| compound | space group | case | method | remark | result |
|---|---|---|---|---|---|
| MnRh2Al3 intermetallic | P4/mmm | - | PET-OMat-S (machine-learned potential) | - | bulk modulus B0 151 GPa |
| Ta10Nb3 intermetallic | P-1 | (010) facet, film 16.2 angstroms in thickness | hybrid DFT (HSE06) | - | work function φ 3.85 eV |
| H2MnPCO6 | C2/m | Ge_P center, site fraction 1/4 | DFT (r2SCAN) | doubtful | substitutional energy 3.34 eV |
| Sc4AsSb3 | Cmmm | H_i^{0} center, 32-atom simulation cell, with respect to the elemental phases | PET-OMat-S (machine-learned potential) | - | energy of formation 0.75 eV |